Simulation summary

compound & symmetry & system & method & result & experimental value \\
\hline
Al$_{8}$AgNi$_{6}$Co & Cmmm, orthorhombic & - & PET-OMat-S (machine-learned potential) & shear modulus (Hill average) 66.11 GPa; Young's modulus (Hill average) 172.9 GPa; Poisson's ratio (Hill average) 0.308; longitudinal speed of sound in a polycrystal 6.248 km/s; transverse speed of sound in a polycrystal 3.292 km/s; elastic Debye temperature 472.2 K & - \\
Hg$_{2}$MgSTe$_{2}$ & Cm, monoclinic & P = 0.5 GPa & hybrid DFT (HSE06) & lattice constant a 14.70 Å; lattice constant b 4.462 Å; lattice constant c 6.226 Å; density 6.389 g/cm³; mean distance to the nearest neighbour 2.603 Å; shortest distance from Mg to its first shell of neighbours 2.423 Å & - \\
Ti5Mo3C2N2 & C2 & - & DFT (r2SCAN) & volume 12.7 Å³ per atom & - \\
Fe3Sn & P63/mmc & - & DFT (PBEsol) & density of states within about 0.2 eV of the Fermi level 0.645 states/eV per atom; spin polarisation near the Fermi level -5.71 %; largest spin moment on one atom 2.234 μB & ordered moment = 2.27 μB (D0_19, for Fe, 77 K) \\
Ga$_{3}$In$_{2}$P$_{5}$ & Cm, monoclinic & - & GFN1-xTB (tight binding) & volume 23.6 Å³ per atom & - \\
CuSrSb & P6$_{3}$/mmc, hexagonal & - & r2SCAN+SOC & volume 26.1 Å³ per atom & - \\
Pb$_{5}$SnS$_{6}$ & P2/m, monoclinic & - & DFT (r2SCAN) & energy of formation -0.63 eV per atom & - \\
BaSrAgBi & F-43m & +2% biaxial strain in the (111) plane & DFT (r2SCAN) & lattice constant a 8.305 Å; density 6.287 g/cm³; mean distance to the nearest neighbour 3.499 Å; shortest distance from Sr to its first shell of neighbours 3.475 Å; longest distance from Sr to its first shell of neighbours 3.636 Å; strain normal to the (111) plane -1.403 % & - \\